Simulation summary

HISS run on Si, native silicon interstitial (Si_i), net magnetization 0 μB (q = 0), 1 μB (q = -1) (remark: such values missed their lab check) finished: full width at half maximum of the emission band at 0 K for hole capture at charge -1 = 0.09 eV
DD-r2SCAN run on β-Si3N4 (P63/m), Ti on Si's site next to interstitial H, net spin 1 μB at charge 0 and 0 μB at charge -1, in a metastable form at charge -1 (remark: a lower electronic state was found; such values missed their lab check) finished: full width at half maximum of the emission band at 0 K for hole capture at charge -1 = 0.64 eV
r²SCAN run on HfZrO4 (Pc), carbon substitutional on oxygen (C_O), O site, CN = 2 Hf + 2 Zr, ⟨d⟩ = 2.19 Å, M = 1 μB (q = +3) and 0 μB (q = +2) (remark: it has rearranged away from the named sites; the host also self-traps holes; such values missed their lab check) finished: full width at half maximum of the emission band at 0 K for hole capture at charge +2 = 0.50 eV
HISS run on GaAs, iron substitutional on gallium (Fe_Ga), net magnetization 5 μB (q = 0), 4 μB (q = -1) (remark: such values missed their lab check) finished: emission linewidth at 0 K for electron capture by the 0 charge state = 0.11 eV